bare W(110) versus amorphous HfO2 with 6.7 OH per nm², initial uptake of tetrakis(dimethylamido)hafnium after the inhibitor chlorotrimethylsilane (100 Pa; a layer with a one-molecule gap in each cell wherever it stays), precursor at 10 Pa; transition-state theory on rev-vdW-DF2//r²SCAN+rVV10 (no better than guessing on published processes) (remark: this method missed its lab check on sticking probabilities; first steps on ideal surfaces, not a film's selectivity; one patch of a glass that a learned potential made; this approach missed its lab check on selectivity; uptake on HfO2 is rough; uptake on W(110) may be too high); lg of the substrate-to-substrate uptake rate ratio, W(110) divided by HfO₂, T = 150 °C 0.0; lg of the substrate-to-substrate uptake rate ratio, W(110) divided by HfO₂, T = 250 °C 0.0